First-principles data

crystal & system & method & normal kinetic energy of the Mo atom at 81.66 fs [eV] & normal kinetic energy of the Mo atom at 105.66 fs [eV] & normal kinetic energy of the Mo atom at 133.37 fs [eV] & normal kinetic energy of the Mo atom at 165.19 fs [eV] & normal kinetic energy of the Mo atom at 204.19 fs [eV] \\
\hline
one-layer MoS2 with 2.9 S atoms per nm² replaced by O & recoil ejection of Mo from the surface, kick along the outward normal to the Mo atom, which has 4 Mo-S and 2 Mo-O bonds to the surface and lies 1.66 Å below the highest atom, 1.40 nm² cell at 0 K, one trajectory after a recoil of 19.8 eV & r²SCAN molecular dynamics & 3.56 & 1.83 & 1.28 & 0.94 & 0.73 \\